revPBE gives Mn₂FeCo (P4/mmm) a density of states at the Fermi level of 0.803 states/eV per atom, a mean Fermi speed of 2.600 10⁵ m/s, a near-E_F spin polarization of 80.30 % and a largest on-site spin moment of 2.635 μ_B. PBE gives RuRh (R3̄m) a density of states at the Fermi level of 1.039 states/eV per atom, a mean Fermi speed of 6.285 10⁵ m/s and a ΔE relative to P2/m of 51.29 meV per atom.